First-principles data

With r2SCAN+rVV10, we obtain for AgGeSiTe4 in C2 an E_form of -0.03 eV atom⁻¹. With r2SCAN, we obtain for intermetallic FeCo2Pd2Pt in Cmmm an E_form of -0.10 eV atom⁻¹. With r2SCAN, we obtain for ScGaO in P4/nmm an E_form of -2.22 eV atom⁻¹. With r2SCAN, we obtain for Sc3MoN5 in P1 an E_form of -1.46 eV atom⁻¹. With r2SCAN+rVV10, we obtain for TaCO4 in R-3 an E_form of -2.29 eV atom⁻¹. Calculations on Rb7Li5Cd3Mn2Fe2S14 in Cm with r2SCAN+rVV10 yield an E_form of -1.22 eV atom⁻¹. With r2SCAN+U, we obtain for magnesium manganese scandium oxide (MgMnScO4) in P4/nmm an E_form of -2.80 eV atom⁻¹. Calculations on barium molybdenum sulfide (BaMoS3) in P21/m with r2SCAN yield an E_form of -1.50 eV atom⁻¹. With r2SCAN, we obtain for lithium protactinium uranium oxide (LiPaUO6) in C2/m an E_form of -3.32 eV atom⁻¹. With r2SCAN, we obtain for platinum molybdenum oxide (Pt2MoO7) in C2 an E_form of -1.13 eV atom⁻¹. Calculations on hafnium carbide (Hf5C2) in Cm with r2SCAN yield an E_form of -0.64 eV atom⁻¹. Calculations on Zr2Zn2Sn in Cmmm with r2SCAN yield an E_form of -0.43 eV atom⁻¹. With r2SCAN+rVV10, we obtain for nickel scandium selenide (NiSc2Se5) in P-3m1 an E_form of -1.28 eV atom⁻¹. With r2SCAN, we obtain for intermetallic Hf3Pd4Bi4 in P-43m an E_form of -0.47 eV atom⁻¹. With r2SCAN, we obtain for bismuth manganese oxide (Bi2MnO4) in P21/c an E_form of -1.41 eV atom⁻¹. With r2SCAN+U, we obtain for CaMnO(SeO3) in R-3 an E_form of -2.04 eV atom⁻¹. With r2SCAN, we obtain for iron cobalt silicide (FeCoSi4) in P4/mmm (no spin) an E_form of -0.23 eV atom⁻¹. Calculations on intermetallic Co2Ru5 in R-3m with r2SCAN yield an E_form of 0.13 eV atom⁻¹. With r2SCAN, we obtain for strontium copper fluoride (SrCu2F6) in C2/m an E_form of -2.60 eV atom⁻¹. Calculations on vanadium copper phosphide (VCu3P2) in P42/mcm with r2SCAN+rVV10 yield an E_form of -0.26 eV atom⁻¹. Calculations on NiSb3O6 in P-1 with r2SCAN+U+rVV10 yield an E_form of -1.43 eV atom⁻¹. With r2SCAN+U+rVV10, we obtain for Fe(AsF6)2F in Pnma an E_form of -2.33 eV atom⁻¹. With r2SCAN, we obtain for manganese molybdenum nitride (Mn2MoN3) in Cm an E_form of -0.53 eV atom⁻¹. Calculations on Li(CF4)2(PF6) in R3 with r2SCAN+rVV10 yield an E_form of -2.42 eV atom⁻¹. With r2SCAN, we obtain for FeOsO4 in P2/c an E_form of -1.27 eV atom⁻¹. Calculations on copper gallium silicide (CuGa2Si2) in R-3m with r2SCAN yield an E_form of 0.16 eV atom⁻¹. With r2SCAN+rVV10, we obtain for Sr2MnAuTe2F3 in R-3m an E_form of -2.41 eV atom⁻¹. As measured, MnMoO4 (C2/m) has a formation enthalpy of -284.8 kcal/mol (298 K, solution calorimetry). With HSE06, we obtain for MnMoO4 in Pnma an E_form of -2.02 eV atom⁻¹. With r2SCAN, we obtain for BCN in Imm2 an E_form of -0.76 eV atom⁻¹. With r2SCAN, we obtain for lithium vanadium molybdenum nitride (LiV2Mo4N8) in Pbam an E_form of -0.85 eV atom⁻¹. With r2SCAN, we obtain for Sr3ZrO5 in P-6m2 an E_form of -3.06 eV atom⁻¹. Calculations on Re(NH3)2O(OH)2·2H2O in P-1 with HSE06+D3 yield an E_form of -0.83 eV atom⁻¹.